Simulation summary

formula	system	method	remark	O 1s core-level binding energy shift relative to the O average in the defect-free film [eV]
underdense amorphous InGaZnO4 of density 4.75 g/cm³	O atom (of a hydroxyl; neighbours Ga at 1.88 Å (which has 3 O), In at 2.21 Å (6 O); H at 0.964 Å; 0.96 Å from the defect) at an O vacancy holding two H (charge +2; as one H on metal and a hydroxyl; the missing O was bonded to 1 In, 1 Ga and 1 Zn; nearest metals Ga at 1.8 Å, In at 2.1 Å, Zn at 2.6 Å, Ga at 3.1 Å and Zn at 3.8 Å)	r2SCAN ΔSCF	a learned potential made the glass; without the cell's charged background, about 0.2 eV higher per unit of positive charge	2.37